First-principles data

Q: What does r²SCAN give for a (001) slab of CuAu-type NbIr (terminated by half a layer of Ir over Nb)?
A: The tensile surface stress averaged over directions is 2.0 N/m.

Task: estimate the r²SCAN result for the (110) surface of Ba4CaB3N6 [Im-3m] (ending in 2 N over Ba2B2).
Answer: work function 2.0 eV

Q: What does r²SCAN give for a (0001) slab of dolomite-type CaSn(BO3)2 (terminated by half a layer of Ca over BO3, from the bulk band edges)?
A: The electron affinity is 0.3 eV.

Q: What does r²SCAN give for a (111) slab of CaIn [Pm-3m] (terminated by Ca over In)?
A: The work function is 2.5 eV.

Task: estimate the r2SCAN with HSE06 band edges result for a silicon monovacancy in Ca4SiN4 [P21/c].
Answer: transition level above valence band (-1/-2) 2.13 eV and transition level below conduction band (-1/-2) 0.34 eV

Q: What does r²SCAN give for Sn on In's site next to interstitial H in zinc-blende InP [F-43m]?
A: The transition level above valence band (+2/0) is 0.49 eV.

As measured, SrBi2Ta2O9 (Cmc21) has a band gap of 3.94 eV (photoconductivity).
Task: estimate the r2SCAN+rVV10 result for SrBi2Ta2O9 [Cmc21].
Answer: calculated band gap 2.7 eV

Q: What does r2SCAN with HSE06 band edges give for Bi3Al5O12 [Ia-3d]?
A: The p type limit above valence band is 0.47 eV and the n type limit below conduction band is 1.88 eV.

Q: What does HSE06 give for Al on Ga's site next to a vacancy of Ga in InGaZnO4 [P2/m] (an ordered alloy) (remark: Al_Ga–v_Ga can rearrange into a lower defect)?
A: The metastable transition level above valence band (-1/-2) is 1.41 eV and the metastable transition level below conduction band (-1/-2) is 1.57 eV.

Q: What does r²SCAN give for a substitutionally disordered alloy of (Al0.9375Dy0.0625)2O3 [R-3c]?
A: The mean nearest neighbour distances (Al–O) is 1.93 Å and the mean nearest neighbour distances (Dy–O) is 2.21 Å.

Task: estimate the HSE06 result for a (010) slab of Rb2Li2GeO4 [P-1] (terminated by Li over Rb, O and O, from the bulk band edges).
Answer: electron affinity -1.5 eV

Task: estimate the r2SCAN with HSE06 band edges result for chlorine incorporated on the oxygen sublattice in Na2PdO2 [Immm] (in the growth regime where the defect forms most readily) (remark: further charges may be stable).
Answer: formation energy with Fermi level at valence band top (charge +1) 1.46 eV and formation energy with Fermi level at valence band top (charge 0) 3.28 eV

Task: estimate the HSE06 result for fluorine incorporated on the oxygen sublattice in BaSiO3 (barium metasilicate) [P212121] (4a site at (0.24, 0.61, 0.83)).
Answer: transition level above valence band (+1/-1) 4.71 eV and transition level below conduction band (+1/-1) 1.68 eV

Task: estimate the r²SCAN result for a (001) slab of FeNi [C2/m] (terminated by Fe over Ni).
Answer: work function 4.2 eV

Q: What does HSE06 give for a germanium monovacancy in BaSrGeS4 [P21/m] (remark: By its imaginary polar vibration the perfect crystal would distort at 0 K, and these numbers are for the undistorted form)?
A: The transition level above valence band (+2/0) is 1.36 eV, the transition level below conduction band (+2/0) is 2.18 eV, the transition level above valence band (0/-2) is 1.75 eV, the transition level below conduction band (0/-2) is 1.79 eV, the transition level above valence band (-2/-4) is 2.41 eV and the transition level below conduction band (-2/-4) is 1.13 eV.

Q: What does HSE06 give for Ge on Y's site next to a vacancy of Y in cubic Y2O3 [Ia-3] (remark: Ge_Y–v_Y(+2) can rearrange into a lower defect; the host may rearrange around Ge_Y–v_Y(+2); a lower state of Ge_Y–v_Y(+2) may be missing; shallow levels aren't counted)?
A: The highest stable charge is 2 e.

Task: estimate the r2SCAN with HSE06 band edges result for a fluorine-on-oxygen antisite in Mg2(SeO3)F2 [Pnma] (4c site (0.16, 0.25, 0.1)).
Answer: emission width at 300 K (electron capture at charge +1) 0.95 eV

Task: estimate the HSE06 result for gallium incorporated on the hafnium sublattice adjacent to yttrium incorporated on the hafnium sublattice in HfZrO4 (HZO) [Pc] (ordered alloy) (remark: the host may rearrange around Ga_Hf–Y_Hf(+1); the host may rearrange around Ga_Hf–Y_Hf(0)).
Answer: transition level above valence band (+1/0) 0.89 eV and transition level below conduction band (+1/0) 4.69 eV

Task: estimate the HSE06 result for aluminum incorporated on the germanium sublattice in BaGa2Ge2O8 [P21/c] (at (0.06, 0.08, 0.74) on a 4e lattice site) (remark: further charges may be stable).
Answer: transition level above valence band (0/-1) 1.34 eV and transition level below conduction band (0/-1) 3.98 eV

Q: What does r²SCAN give for a (100) slab of Ba2Si3O8 (dibarium trisilicate) [P21/c] (terminated by O over Ba)?
A: The surface energy is 0.8 J/m².

Q: What does r²SCAN give for interstitial palladium diffusion in zincblende zinc telluride (neutral)?
A: The migration barrier (in all three dimensions) is 0.25 eV.

Task: estimate the r²SCAN result for the (010) surface of Ag(AsF6)F [Pnma] (ending in 2 F over AgAsF3, from the bulk band edges).
Answer: ionization potential 9.1 eV

Q: What does r2SCAN with HSE06 band edges give for Cu on Zn's site in wurtzite ZnSe [P63mc] (remark: further charges may be stable)?
A: The unpaired electrons (charge 0) is 1 and the unpaired electrons (charge -1) is 0.00.

Task: estimate the HSE06 result for Sr2O(OH)2 [P-3m1].
Answer: calculated layer band gap 4.39 eV

Task: estimate the r²SCAN result for a (010) slab of U2O2Cl5 [Cmmm] (terminated by half a layer of Cl over 2 Cl).
Answer: tensile surface stress averaged over directions 0.0 N/m

Q: What does r²SCAN give for a (01-12) slab of Ni3Pd2 [R-3m] (terminated by half a layer of Ni over Ni and Pd)?
A: The outer atoms move out from slab middle (Ni) is -0.46 Å.

Task: estimate the r²SCAN result for a (001) slab of Bi6MgO8(SO4)2 [C2] (terminated by half a layer of O over O, from the bulk band edges).
Answer: ionization potential 7.1 eV

Q: What does r2SCAN with HSE06 band edges give for the hydrogen interstitial in ScVO4 (scandium vanadate) [Cmcm]?
A: The transition level above valence band (+1/0) is 3.45 eV and the transition level below conduction band (+1/0) is 1.17 eV.

Task: estimate the r²SCAN result for the (001) surface of InAsO4·H2O [P-1] (ending in O over O and InH, from the bulk band edges).
Answer: electron affinity 4.7 eV

Task: estimate the r2SCAN+rVV10 with HSE06 band edges result for an aluminum monovacancy in GaAlTe3 [Cc] (remark: further charges may be stable).
Answer: zero phonon line (hole capture at charge -2) 1.01 eV, relaxation energy (hole capture at charge -2) 0.53 eV, mean phonon energy (hole capture at charge -2) 7 meV, lower bound on the Huang Rhys factor (hole capture at charge -2) 74.7, classical barrier to nonradiative capture (hole capture at charge -2) 0.11 eV and emission peak if radiative (hole capture at charge -2) 0.48 eV

Q: What does r2SCAN with HSE06 band edges give for lanthanum incorporated on the barium sublattice in BaPd(SO4)2 [C2/m]?
A: The zero phonon line (hole capture at charge 0) is 2.08 eV, the relaxation energy (hole capture at charge 0) is 1.24 eV, the mean phonon energy (hole capture at charge 0) is 61 meV, the lower bound on the Huang Rhys factor (hole capture at charge 0) is 20.4, the classical barrier to nonradiative capture (hole capture at charge 0) is 0.14 eV and the emission peak if radiative (hole capture at charge 0) is 0.84 eV.

Task: estimate the r²SCAN result for a (100) slab of Cu2ZnO4 [Fd-3m] (terminated by half a layer of Zn over 2 O, from the bulk band edges).
Answer: ionization potential 6.1 eV